First-principles data

| crystal | symmetry | functional | result |
|---|---|---|---|
| Ca | I4/mmm | r2SCAN+rVV10 | elastic constant C44 10.55 GPa |
| Al5IrNi3Ru | P4mm, no. 99 | PET-OMat-S (machine-learned potential) | elastic constant C44 113.2 GPa; Poisson's ratio (Hill average) 0.278; longitudinal speed of sound in a polycrystal 6.185 km/s; transverse speed of sound in a polycrystal 3.433 km/s; elastic Debye temperature 487.8 K |
| Cd6HgTe7 | R3m, no. 160 | MACE-MPA-0 (machine-learned potential) | elastic constant C44 10.40 GPa; Poisson's ratio (Hill average) 0.338; longitudinal speed of sound in a polycrystal 2.955 km/s; transverse speed of sound in a polycrystal 1.461 km/s; elastic Debye temperature 146.8 K |
| VB3 | R-3m | PET-MAD-S 1.6 (machine-learned potential) | elastic constant C44 160.9 GPa; Poisson's ratio (Hill average) 0.185; longitudinal speed of sound in a polycrystal 10.68 km/s; transverse speed of sound in a polycrystal 6.640 km/s; elastic Debye temperature 1101 K |